We ran SevenNet-0 (machine-learned potential) on La4ZnPdN4 (Cmmm) and found that its lowest q = 0 optical phonon frequency ν_opt (minus sign if imaginary) is 46.32 1/cm. When AlAg2Ti (Fm-3m) is calculated with AM05, the lowest q = 0 optical phonon frequency ν_opt (minus sign if imaginary) is 125.7 1/cm.